Simulation summary

Crystal; System; Functional; Result
second intermediate in the aqueous cleavage of the Si-N bond of Si(NH2)2(OH)-N(SiH3)2 (a cluster model of silicon nitride) by acid hydrolysis with H3O⁺; "3 further explicit waters, etchant at 1 mol/L, associative path; at this point: adduct"; B3LYP-D4/C-PCM; Si-N distance (bond to the leaving group) 1.755 Å
the gas-phase ligand exchange SiHCl3 + SiH3N(CH3)2 → SiHCl2N(CH3)2 + SiH3Cl; -; ωB97X-D3(BJ); "Si-N distance (new bond in the first product) 1.69 Å; Si-N Mayer bond order (new bond in the first product) 1.24; Hirshfeld charge on the Si in the first product 0.37 e; Si-Cl distance (new bond in the second product) 2.05 Å; Si-Cl Mayer bond order (new bond in the second product) 1.13; Hirshfeld charge on the Si in the second product 0.34 e"
the second intermediate in the aqueous cleavage of the Si-N bond of Si(OH)F2-NHSiH3 (a cluster model of silicon nitride) by HF; "3 further explicit waters, etchant at 1 mol/L, associative path; at this point: adduct"; B3LYP-D4/C-PCM; Si-N distance (bond to the leaving group) 1.973 Å
seventh transition state in the aqueous cleavage of the Si-N bond of Si(NH2)2F-NHSiH3 (a cluster model of silicon nitride) by F⁻; "6 further explicit waters, etchant at 1 mol/L, associative path; at this point: H transfer"; B3LYP-D4/C-PCM; "Si-N distance (bond to the leaving group) 1.931 Å; magnitude of the imaginary frequency 850 cm-1"
third activated complex formed as HF breaks the Si–N bond of SiF3-NHSi(OH)3 (a cluster mimicking silicon nitride) in aqueous solution; "3 further explicit waters, etchant at 1 mol/L, associative path; at this point: Si-O forms"; B3LYP-D4/C-PCM; "Si-N distance (bond to the leaving group) 1.951 Å; magnitude of the imaginary frequency 72 cm-1; Si-O distance (forming bond) 2.930 Å; angle between the forming bond and the bond to the leaving group 95 degrees"
the first intermediate in the aqueous cleavage of the Si-N bond of Si(NH2)3-NHSi(CH3)3 (a cluster model of SiCN) by H3PO4; "3 further explicit waters, etchant at 1 mol/L, associative path; at this point: adduct"; B3LYP-D4/C-PCM; "Si-N distance (bond to the leaving group) 1.753 Å; Si-O distance (new bond) 1.923 Å; angle between the new bond and the bond to the leaving group 90 degrees"
fourth transition state in the aqueous cleavage of the Si-N bond of Si(OSiH3)2(NH2)-NHSiH3 (a cluster model of silicon oxynitride) by acid hydrolysis with H3O⁺; "3 further explicit waters, etchant at 1 mol/L, associative path; at this point: Si-N breaks"; B3LYP-D4/C-PCM; "Si-N distance (bond to the leaving group) 2.560 Å; magnitude of the imaginary frequency 122 cm-1"
first transition state in the aqueous cleavage of the Si-N bond of Si(OSi(OH)3)(OH)2-NHSiH3 (a cluster model of nitride with silica on it) by F⁻; "3 further explicit waters, etchant at 1 mol/L, associative path; at this point: Si-F forms"; B3LYP-D4/C-PCM; "Si-N distance (bond to the leaving group) 1.715 Å; magnitude of the imaginary frequency 155 cm-1; Si-F distance (forming bond) 2.207 Å; angle between the forming bond and the bond to the leaving group 82 degrees"
the fifth transition state in the aqueous cleavage of the Si-N bond of Si(NH2)2F-NHSiH3 (a cluster model of silicon nitride) by H2F3⁻; "3 further explicit waters, etchant at 1 mol/L, associative path; at this point: 2 H transfers"; B3LYP-D4/C-PCM; "Si-N distance (bond to the leaving group) 1.873 Å; magnitude of the imaginary frequency 796 cm-1"
initial intermediate in the rupture of the Si-N bond of Si(NH2)F2-NHSiH3, a molecular model of silicon nitride, by the OH⁻ anion in water; "3 further explicit waters, etchant at 1 mol/L, associative path; at this point: adduct"; B3LYP-D4/C-PCM; "Si-N distance (bond to the leaving group) 1.736 Å; Si-O distance (new bond) 1.700 Å; angle between the new bond and the bond to the leaving group 119 degrees"
TS2 of Si-N scission by HF(aq) (silicon nitride modeled as the cluster SiF3-N(SiH3)2); "3 further explicit waters, etchant at 1 mol/L, associative path; at this point: H transfer"; B3LYP-D4/C-PCM; "Si-N distance (bond to the leaving group) 1.811 Å; magnitude of the imaginary frequency 947 cm-1"
the first intermediate in the aqueous cleavage of the Si-N bond of Si(NH2)3-NHSiH3 (a cluster model of silicon nitride) by HF with acetic acid; "3 further explicit waters, etchant at 1 mol/L, its parts already together, associative path; at this point: adduct"; B3LYP-D4/C-PCM; "Si-N distance (bond to the leaving group) 1.760 Å; Si-F distance (new bond) 1.751 Å; angle between the new bond and the bond to the leaving group 90 degrees"